DFT results

formula, symmetry, theory, result
CaRu2Si2, I4/mmm, r2SCAN, average Bader charge of Ca 1.43 e; average Bader charge of Ru -1.06 e; average Bader charge of Si 0.34 e
Ag3In9Sr, C2/m, r2SCAN, second-order elastic constant C46 -4.0 GPa